With r²SCAN+rVV10, we obtain for one Ga atom on a free-standing graphene membrane with an O-substituted one-ring nanopore (6 C atoms missing, 6 rim atoms replaced by O) (adatom at its adsorption site, supercell with 66 sheet atoms) an electron work function at the surface on the atom's side of 3.14 eV.

Calculations on the point defect Sb_Ga in wurtzite GaN (net charge +2 per defect, number density 1 x 10^20/cm^3, scattering by free charge carriers excluded) with PBEsol (partly with r²SCAN force constants) + T-matrix and Boltzmann transport (remark: the same calculation in r2SCAN missed its lab check on dopants that give free carriers; the defect's scattering is probably a little low) yield a lattice thermal conductivity perpendicular to the c axis at 300 K of 144 W/m-K and a c-axis lattice thermal conductivity κ_L at 300 K of 136 W/m-K.

Calculations on the reaction O-H* + HfCl4 → O-HfCl3* + HCl at a full inhibitor layer of trimethoxy(propyl)silane (bound by Si(nPr)(OMe)3 + H* → SiC5H13O2* + CH4O; 2.0 per nm²), less one molecule per cell, on amorphous TiO₂ with 4.1 OH/nm² (in-plane cell area 1.46 nm², pressure of the gas 10 Pa) with transition-state theory on optB88-vdW//r²SCAN+rVV10 (remark: not checked against measurements; an unconfirmed saddle; one patch of a glass that a learned potential made; with estimated vibrations) yield a lg(r_net / s⁻¹) per site, competing pathways excluded, T = 150 °C of 3.2, a lg(r_net / s⁻¹) per site, competing pathways excluded, T = 250 °C of 4.1 and a lg(r_net / s⁻¹) per site, competing pathways excluded, T = 350 °C of 4.1.

With r²SCAN ΔSCF on r²SCAN+rVV10 geometries, we obtain for a C atom (in C3H8ClOSi; bonded to 2 H and 2 C) of the adsorbed product of the step O-Si(nPr)Cl2* + H2O → O-Si(nPr)Cl(OH)* + HCl (earlier: Si(nPr)Cl3 binds at O-H and loses Cl as HCl) on (101) surface of α-cristobalite SiO₂ with a single-silanol density of 4.9 nm⁻² (surface coverage 0.61 nm⁻²) (remark: not checked against measurements; the product may have lower forms) a core-level C 1s binding-energy shift (relative to C bonded to 2 H and 2 C in gaseous Si(nPr)Cl3) of -0.72 eV, an initial-state part of the C 1s shift (relative to C bonded to 2 H and 2 C in gaseous Si(nPr)Cl3) of -0.14 eV and a final-state (screening) part of the C 1s shift (relative to C bonded to 2 H and 2 C in gaseous Si(nPr)Cl3) of -0.58 eV.

Calculations on the reaction SiCl2CH3* → CH3* + SiCl2* on Si-terminated hexagonal MoSi2(10-11) with RPBE//rev-vdW-DF2 (remark: not checked against measurements) yield an energy of reaction with all species adsorbed separately of -0.18 eV.

Calculations on the point defect Fe_Al in cubic AlAs (q = -1, spin state 2S = 4) with r²SCAN yield an off-center displacement of Fe of 0.00 Å.

Calculations on a Ga atom (bonded to 4 O; 3.94 Å from the defect) at interstitial H (charge +1; as a hydroxyl; nearest metals Ga at 2.5 Å, Ga at 2.6 Å, In at 2.9 Å, In at 3.3 Å and Zn at 3.5 Å) in a-In–Ga–Zn–O with cation ratio In:Ga:Zn = 1:3:2 with LAK on r²SCAN geometries (remark: such values missed their lab check; a learned potential made the glass) yield a ⁷¹Ga C_Q of 10.4 MHz.

With rev-vdW-DF2//r²SCAN+rVV10, we obtain for pristine InP(110) after adsorption of 8.2 HF/nm² (simulation cell with a 1.47 nm² cross-section parallel to the surface) (remark: a rebuilt layer, which a real surface needn't reach; r2SCAN+rVV10 missed its lab check on level shifts) a change in the vacuum level from the unmodified surface, with potentials aligned deep in the slab of 0.26 eV.

Calculations on Ta(CH₃O)₂ on N-terminated ε-TaN(101̄1) with optB88-vdW//rev-vdW-DF2 (remark: the same calculation in rev-vdW-DF2 missed its lab check) yield a reaction energy to form it from solid tantalum and gaseous CH₄, H₂O and H₂ of -1.43 eV.

Calculations on a kink in the A step (close-packed, with a square microfacet) on the (111) surface of Cu (space group Fm-3m) (unreconstructed, from the vicinal (659) surface with kinks 8.8 Å apart and terraces 8.3 Å wide) with PBEsol yield a reduction in kink energy due to relaxation of 8 meV and an excess broken bonds per kink over a straight step (bond length ≤ 3.03 Å) of 1.

Calculations on electron-impact polar dissociation of ZnH gas to H⁻ + Zn⁺ with PBE0-D3(BJ)//ωB97X-D3(BJ) (remark: not checked against measurements) yield an E_th (thermochemical, 0 K) of 9.62 eV.

Calculations on the gas-phase dissociative ionization e⁻ + VMe4 → VMe3⁺ (rearranged) + CH3 + 2 e⁻ with B2GP-PLYP-D3(BJ)//ωB97X-D3(BJ) (remark: not checked against measurements) yield an E_th (thermochemical, 0 K) of 8.83 eV.

Calculations on a Ga atom (neighbours O at 1.81, 1.84, 1.87 and 1.91 Å; nearest metal Zn at 2.77 Å; 4.71 Å from the defect) at an O vacancy (charge +1; the missing O was bonded to 2 Ga and 1 Zn; nearest metals Zn at 1.9 Å, Ga at 2.1 Å, Ga at 2.3 Å, Ga at 3.5 Å and Zn at 3.8 Å) in amorphous Ga-Zn oxide (Ga:Zn = 2:1) with LAK on r²SCAN geometries (remark: not checked against measurements; a learned potential made the glass; the isotropic part lacks core polarization; this form is never the stable one in HSE06) yield an A_iso(⁶⁹Ga) of 33.7 MHz, a ⁶⁹Ga principal hyperfine coupling (smallest in magnitude) of 31.4 MHz, a principal value of A(⁶⁹Ga) with the second-largest magnitude of 31.7 MHz and a ⁶⁹Ga hyperfine tensor eigenvalue of greatest magnitude of 38.1 MHz.

With r²SCAN+rVV10, we obtain for MoCl5 adsorbed on a full inhibitor layer of ethanol (bound by EtOH + OH* → C2H5O* + H2O; 5.9 per nm²) on amorphous HfO2 with 6.7 OH per nm² (1.19 nm² cell) (remark: one patch of a glass that a learned potential made) a closest approach of the molecule's Cl to any inhibitor H atom of 2.65 Å, a vertical position of the precursor's Mo atom relative to the topmost non-hydrogen atom of the unperturbed layer, positive above of -0.1 Å and a net QTAIM (Bader) charge of the adsorbed species of -0.19 e.

With r²SCAN molecular dynamics, we obtain for one impact of a neutral 50 eV Ar atom on Cl/Si(100)-(2×1) (two Cl per dimer, one on each atom) (incident at 75° from the normal, on a line that passes 0.97 Å from Cl 1.9 Å above the top and 0.70 Å from Cl 1.9 Å above the top, slab at 0 K, depths below the host's highest atom, negative above it) (remark: one trajectory, not a mean) an E_k(projectile) at t = 25.9 fs of 49.74 eV, an E_k(projectile) at t = 30.1 fs of 48.75 eV, an E_k(projectile) at t = 51.5 fs of 46.02 eV, an E_k(projectile) at t = 56.9 fs of 41.87 eV, an E_k(projectile) at t = 69.5 fs of 44.28 eV and an E_k(projectile) at t = 96.2 fs of 44.43 eV.

With CCSD(T)//PBE0-D3(BJ), we obtain for the gas-phase reaction SiH3(dmp) → SiH3 + dmp (dmp: 3-dimethylaminopropyl) (remark: not checked against measurements) a bond dissociation enthalpy (BDE) at 298 K of 359.4 kJ/mol.